Calculated properties

Ag_5 cluster on TiN(111) with NH at 100% of the next-layer N sites, lowest form found, unreacted with the surface; r²SCAN+rVV10 (remark: this method missed its lab check; a larger cell may hold a lower, longer shape; an idealized termination); cluster binding energy per atom vs. separated adatoms on the surface (positive = bound): 1.06 eV; energy to remove one atom from the cluster as an isolated adatom: 1.41 eV; energy per atom relative to the bulk metal: 1.43 eV; cluster binding energy per atom with respect to atoms in vacuum (> 0 if bound): 1.74 eV; ΔE of fission into supported clusters of size 3 and 2: 1.29 eV
a 3-atom Cu cluster on Si(100)-(2×1), with one H on each dimer atom, lowest form found, unreacted with the surface; PBEsol (remark: the same calculation in r2SCAN+rVV10 missed its lab check; an atom lies within the surface; includes the cost of raising sunken adatoms to the surface; rests on an intact structure that is metastable against reacting with the surface; the flat form isn't level); cluster binding energy per atom vs. separated adatoms on the surface (positive = bound): 0.29 eV; energy to remove one atom from the cluster as an isolated adatom: 0.56 eV
5-atom molybdenum cluster on the α-cristobalite SiO<sub>2</sub>(101) surface functionalized with 4.9 Si-CH<sub>3</sub> groups/nm², lowest form found, unreacted with the surface; r²SCAN+rVV10 (remark: this method missed its lab check; rests on an intact structure that is metastable against reacting with the surface); cluster binding energy per atom vs. separated adatoms on the surface (positive = bound): 2.29 eV; energy to remove one atom from the cluster as an isolated adatom: 3.56 eV; ΔE of fission into supported clusters of size 3 and 2: 4.47 eV